Computed values

1. gas-phase reaction Ti(NH2)3(NMe2) → Ti(NH2)3 + NMe2: ωB97M-V//PBE0-D3(BJ) (remark: not checked against measurements; unsure, as CCSD(T) disagrees) bond dissociation enthalpy at 298 K 296.3 kJ/mol, Gibbs energy of reaction at 298 K and 1 bar 242 kJ/mol, Gibbs energy of reaction at 500 K and 1 bar 205 kJ/mol, Gibbs energy of reaction at 700 K and 1 bar 168 kJ/mol
2. gas-phase reaction AlH2(iPr) → AlH2 + iPr: ωB97M-V//PBE0-D3(BJ) (remark: not checked against measurements) bond dissociation enthalpy at 298 K 305.5 kJ/mol, Gibbs energy of reaction at 298 K and 1 bar 257 kJ/mol, Gibbs energy of reaction at 500 K and 1 bar 223 kJ/mol, Gibbs energy of reaction at 700 K and 1 bar 190 kJ/mol
3. gas-phase reaction AlH2(iBu) → AlH2 + iBu: CCSD(T)//PBE0-D3(BJ) (remark: not checked against measurements) bond dissociation enthalpy at 298 K 324.6 kJ/mol
4. gas-phase reaction SnCl2(NHMe2) → SnCl2 + HNMe2: ωB97M-V//PBE0-D3(BJ) (remark: not checked against measurements) bond dissociation enthalpy at 298 K 112.4 kJ/mol, Gibbs energy of reaction at 298 K and 1 bar 64 kJ/mol, Gibbs energy of reaction at 500 K and 1 bar 29 kJ/mol, Gibbs energy of reaction at 700 K and 1 bar -5 kJ/mol